DFT results

- HfNb2 (Cmcm): HISS DOS near E_F (about ±0.2 eV) 0.975 states/eV per atom
- Ba2Ir2RhAuB4 (C222): GGA-PBEsol DOS near E_F (about ±0.2 eV) 0.349 states/eV per atom, VRH shear modulus G 61.87 GPa, VRH-averaged elastic modulus E 154.3 GPa, isotropic Poisson ratio (VRH) 0.247, polycrystalline P-wave velocity 4.368 km/s, S-wave velocity of the polycrystalline material 2.531 km/s
- Rb2NaCaF6 (Fm-3m): mBEEF (remark: doubtful: the average over energy may be far from the value at the Fermi level itself, and can even change the other way) DOS near E_F (about ±0.2 eV) 2.175 states/eV per atom
- titanium silicide TiSi (P63/mmc): r²SCAN DOS near E_F (about ±0.2 eV) 0.542 states/eV per atom, ⟨v_F⟩ 5.303 10⁵ m/s
- Ti-Ru compound Ti5Ru (Cmmm): optB86b-vdW DOS near E_F (about ±0.2 eV) 1.281 states/eV per atom
- hafnium zinc nitride Hf2ZnN (P63/mmc), at 3 GPa: GGA-PBEsol DOS near E_F (about ±0.2 eV) 0.407 states/eV per atom
- strontium palladium phosphide SrPdP (P-6m2): GGA-PBEsol DOS near E_F (about ±0.2 eV) 0.464 states/eV per atom, ⟨v_F⟩ 5.828 10⁵ m/s, VRH shear modulus G 35.33 GPa, VRH-averaged elastic modulus E 92.80 GPa, elastic stiffness coefficient c11 160.2 GPa, elastic stiffness coefficient c12 93.71 GPa
- ScZrV2Sb2 (I4mm): LDA DOS near E_F (about ±0.2 eV) 0.508 states/eV per atom